crystal & space group & case & theory & result \\
\hline
Cs$_2$MoOBr$_5$ & I4mm & N-for-O substitution (N$_{O}$), 1/4 substitution & r2SCAN & net spin magnetisation per cell 3 μB; maximum site-projected spin moment 0.474 μB \\
plutonium (Pu) & Fddd & (010) facet, 12.4 Å slab & MS-B86bl & electronic DOS in a window of about ±0.2 eV centered on the Fermi energy 2.602 states/eV per atom \\
(010)-oriented CaYCuTe$_3$ surface & P2$_1$/m & 8.4 Å slab & LDA & ionization energy 5.03 eV \\
(100)-oriented GdCr$_2$Si$_2$ surface & I4/mmm & 3.8 Å slab & r2SCAN & calculated E$_g$ 0.00 eV \\